DFT results

* Ti₂HfN₂ (Immm): PET-OMAD-S (machine-learned potential) bulk elastic modulus 192 GPa
* RuNbN (P4/nmm): r²SCAN bulk elastic modulus 298 GPa
* Zn₄Pt₂Ba (P4₂/mnm): GGA-PBEsol bulk elastic modulus 97 GPa
* Ni₂Ir (I4/mmm): MACE-MPA-0 (machine-learned potential) bulk elastic modulus 251 GPa
* Sc₃PTe (P2₁/m): PET-MAD-S 1.6 (machine-learned potential) bulk elastic modulus 79 GPa
* Pt₃CoSe₆ (R3̄): r²SCAN bulk elastic modulus 68 GPa
* IrIn2 (Fm-3m): DFT-LDA bulk elastic modulus 132 GPa
* Pd₂CoSe₄ (C2/m): GGA-PBEsol bulk elastic modulus 114 GPa